First-principles data

Y3AgAl3Si2 [P-62m]
functional: PET-OMat-S (machine-learned potential)
elastic constant C44: 68.32 GPa
Poisson's ratio (Hill average): 0.260
longitudinal speed of sound in a polycrystal: 5.704 km/s
transverse speed of sound in a polycrystal: 3.248 km/s
elastic Debye temperature: 396.1 K

hcp Al
functional: r2SCAN-L
theoretical band gap: 0.00 eV
lab value: Al (Fm-3m): band gap 0 eV (a metal, no gap)

Zr2Sn [No. 140]
functional: DFT (PBEsol)
resistivity times mean free path, ρλ (in the basal plane): 28.82 10⁻¹⁶ Ω m²
resistivity times mean free path, ρλ (along c): 15.05 10⁻¹⁶ Ω m²
Poisson's ratio (Hill average): 0.238
longitudinal speed of sound in a polycrystal: 5.250 km/s
transverse speed of sound in a polycrystal: 3.079 km/s
elastic Debye temperature: 361.7 K

Rb4MgP2 [R-3m]
functional: DFT (PBEsol)
remark: doubtful
mean electronic relative permittivity: 5.406
long-wavelength refractive index (mean over directions): 2.325

BaScLiSSe2 [No. 63], +1% biaxial strain in the (100) plane
functional: DFT (r2SCAN)
energy relative to the unstrained cell: 1.569 meV/atom
mean in-plane stress, positive in tension: 1.055 GPa

LaPdPb [No. 186]
functional: DFT (PBEsol)
remark: without LO-TO splitting
top optical phonon: 150 cm-1

Pd2Ni [No. 139], +2% uniaxial strain along [001]
functional: DFT (r2SCAN)
theoretical band gap: 0.00 eV

Zr2TiRh [No. 123]
functional: GAM
energy of formation: -0.35 eV/atom

chalcopyrite CdSiP2, +3.6% uniaxial strain along [110]
functional: DFT (r2SCAN)
static permittivity: 12.6

BaAuSi [P-6m2]
functional: rev-vdW-DF2
volume: 27.1 Å³/atom

CrAlSe3 [No. 36]
functional: rVV10
volume: 23.0 Å³/atom

Hf2Ru [No. 123]
functional: DFT (PBEsol)
density of states within about 0.4 eV of the Fermi level: 0.729 states/eV per atom